* α-zinc pyrovanadate (C2/c, no. 15), -0.5% axial strain in the [001] direction: r2SCAN longest Zn–X distance (X = first-shell neighbor) 2.084 Å, ⟨ε⊥⟩ 0.145 %
* Mg2Zn2S3Te (Amm2), -2.4% uniaxial strain along [010]: r2SCAN longest Zn–X distance (X = first-shell neighbor) 2.574 Å, ⟨ε⊥⟩ 0.742 %